First-principles data

We ran HISS on the (100) surface of MgBeSn2As4 in I-4 (14.4 Å film) and found that its electron affinity is 3.51 eV.